{"formula": "thermal ALD of TiSi2 on Si/Ti-terminated C54-TiSi2(131) (axes a < b < c) from Ti(CH3)2Cp2, then SiCl4, then H2", "case": "doses: 10 Pa for 2 s then 100 Pa for 10 s then 100 Pa for 10 s, with 5 s purges", "xc": "a mean-field microkinetic model on r2SCAN+rVV10//rev-vdW-DF2 (worse than guessing on published processes)", "remark": "this model missed its lab check; the model has no sink for the precursor's carbon, so any that stays limits growth; self-limited growth, off the film's composition, with solid TiC favoured", "net Si GPC at 400 °C [atoms/nm²]": 0.00, "net Ti GPC at 400 °C [atoms/nm²]": 0.39}
{"formula": "thermal ALD of Mo3Si on Si-terminated Mo3Si(110) from MoO2Cl2, then SiCl4, then H2", "case": "doses: 10 Pa for 2 s then 100 Pa for 10 s then 100 Pa for 10 s, with 5 s purges", "xc": "a mean-field microkinetic model on r2SCAN+rVV10//rev-vdW-DF2 (worse than guessing on published processes)", "remark": "this model missed its lab check; saturation is unsure, as dense layers rebuild the surface; self-limited growth, off the film's composition, with solid SiO2 favoured", "net Si GPC at 300 °C [atoms/nm²]": 0.013, "net Mo GPC at 400 °C [atoms/nm²]": 1.5, "net Si GPC at 400 °C [atoms/nm²]": 0.22}
{"formula": "thermal ALD of Ti5Si3 on Si/Ti-terminated Ti5Si3(0001) from Ti(CH3)2Cp2, then SiHCl3, then H2", "case": "doses: 10 Pa for 2 s then 100 Pa for 10 s then 100 Pa for 10 s, with 5 s purges", "xc": "a mean-field microkinetic model on RPBE//rev-vdW-DF2 (worse than guessing on published processes)", "remark": "this model missed its lab check; the model has no sink for the precursor's carbon, so any that stays limits growth; some by-products' volatility is assumed; saturation is unsure, as dense layers rebuild the surface; etching; that may be false, as this functional puts deposition too far uphill", "net Si GPC at 200 °C [atoms/nm²]": -0.21, "net Ti GPC at 200 °C [atoms/nm²]": -0.36}
{"formula": "thermal ALD of TiSi on Si-terminated TiSi(210) (axes b < c < a) from Ti(C6H6)2, then Si2Cl6, then H2", "case": "doses: 10 Pa for 2 s then 100 Pa for 10 s then 100 Pa for 10 s, with 5 s purges", "xc": "a mean-field microkinetic model on RPBE//rev-vdW-DF2 (worse than guessing on published processes)", "remark": "this model missed its lab check; the model has no sink for the precursor's carbon, so any that stays limits growth; some by-products' volatility is assumed; no growth of TiSi; that may be false, as this functional puts deposition too far uphill", "net Si GPC at 400 °C [atoms/nm²]": 0.00, "net Ti GPC at 400 °C [atoms/nm²]": 0.00}